Computed values

With HSE, we obtain for rhombohedral Mg5Sn3(CN2)2N6 [R-3m, rhombohedral] a calculated electronic band gap of 3.57 eV.
Calculations on CaPbZr2O6 [Pmc21] with r²SCAN yield a total magnetic moment per atom of 0.00 Bohr magnetons per atom.
With r2SCAN+U, we obtain for inverse trirutile Cr2MoO6 (remark: without LO-TO splitting) a maximum zone-center phonon frequency (no LO-TO splitting) of 811 cm⁻¹.
Calculations on tetragonal Mg2RuPdIn2 [P4_2/nnm, tetragonal] with r²SCAN yield a total magnetic moment per atom of 0.00 Bohr magnetons per atom.
With r2SCAN, from the Fermi surface, we obtain for Ni2In3SnO8 [C2/m] a ⟨ħω_p⟩ of 2.49 eV.
Calculations on rhombohedral Ni2Zr3S6 [R3c, rhombohedral] with r2SCAN+rVV10 yield a ΔHf of -1.51 eV/atom.
With r²SCAN, we obtain for cubic SrCaNi2H6 [Fm-3m, cubic] a G-modulus of 56 GPa and a modulus of elasticity of 139 GPa.
Calculations on orthorhombic Zr3NiO [Cmcm, orthorhombic] (spin-orbit: if heavy) with phonons alone in r2SCAN, at 300 K yield a resistivity due to electron-phonon scattering at room temperature of 66.80 μΩ-cm and an electron mean free path at room temperature of 2.7 nm.
With r2SCAN+rVV10, we obtain for Y4CoSc3W4O24 [P1] a V/N of 11.7 Å³/atom.
With r2SCAN+rVV10, we obtain for orthorhombic PaTe5(021) surface [Cmcm, orthorhombic] a work function of 4.91 eV.
Calculations on monoclinic Ag6Al7O12 [C2/m, monoclinic] with r²SCAN yield a bulk elastic modulus of 156 GPa.
Calculations on tetragonal Bi2GaS4 [P-4m2, tetragonal] with r²SCAN yield a lowest plasma energy Ep over electric-field directions of 1.71 eV, a second-highest principal plasma energy divided by the highest of 1, a planar-surface αs of 50 %, a T_vis (daylight, 200 nm thick film) of 0.00 %, a plasmonic figure of merit −ε′/ε″ at 555 nm of 0.00 and an optical reflectivity at a wavelength of 555 nm of 34 %.
Calculations on cubic Fe2AlS4 [Fd-3m, cubic] (double counting: fixed, bands: r2scan, kelvin: 600, wavelength: 5000) with r2SCAN+DMFT at 600 K with no U on the anions and a fixed double counting yield a calculated paramagnetic-state gap in the dynamical mean-field theory calculation of optical properties of 0.0 eV, a DMFT-calculated reflectivity R at λ = 5000 nm of 67 %, an absorption coefficient at a wavelength of 5000 nm from dynamical mean-field theory of 11.5 per μm, a DMFT optical spectral weight below 0.5 eV relative to band theory of 78 %, a solar absorptance αs of a planar surface (DMFT) of 70 % and a T_vis of a 10 nm metal film from DMFT of 50 %.
Calculations on orthorhombic gallium arsenate (GaAsO4) [Cmmm, orthorhombic] (temperature: 300, grain: 20) with r²SCAN yield a lattice thermal conductivity along [001] at room temperature obtained by solving the BTE with r2SCAN force constants of 40.92 W/m·K.
Calculations on orthorhombic NbWO4 [Cmmm, orthorhombic] with r2SCAN, from the optical spectrum yield a free-carrier plasma frequency ωp of 4.49 eV.
Calculations on rhombohedral LuCdF5 [R-3, rhombohedral] with PBE0 yield a calculated electronic band gap of 7.21 eV.
With r²SCAN, we obtain for rhombohedral FeRu3Si4(01-18) surface [R-3m, rhombohedral] (spin-restricted) a work function of 4.93 eV.
Calculations on tetragonal FeAlN2(100) surface [P-4m2, tetragonal] with r²SCAN yield a surface energy σ of 2.34 J/m^2.
Calculations on hexagonal BaPdCu [P-6m2, hexagonal] with LDA yield a total magnetic moment per atom of 0.00 Bohr magnetons per atom.
Calculations on trigonal Sb(BO3)(TeO3) [P3, trigonal] with r2SCAN, static, by perturbation theory yield a powder-averaged static SHG coefficient of 7.43 pm/V and a maximum co-polarised NLO coefficient d in the static limit of 9.81 pm/V.
Calculations on ZnCN2 [R-3m] with r²SCAN yield a static k value of 16.3.
With r2SCAN+rVV10, we obtain for cubic Zn4Te3Se [P-43m, cubic] a calculated electronic band gap of 1.58 eV.
With r²SCAN, we obtain for tetragonal CaAg4Al8Si(100) surface [P4mm, tetragonal] a surface energy σ of 1.09 J/m^2.
With Boltzmann equation in r2SCAN, we obtain for monoclinic Tl2Pb2O3 [C2/c, monoclinic] (temperature: 300) an isotropic average of the lattice thermal conductivity at room temperature at the r2SCAN level of 0.85 W/m·K, a lowest directional κL at room temperature (r2SCAN, phonon BTE) of 0.56 W/m·K, a lattice thermal conductivity anisotropy ratio κ_max/κ_min at room temperature (BTE, r2SCAN) of 2.34, a mean ratio of phonon line width to phonon frequency at room temperature (DFT-BTE, r2SCAN) of 6.32 % and a proportion of κL due to wave-like phonon tunnelling at room temperature (Boltzmann equation, r2SCAN) of 27.78 %.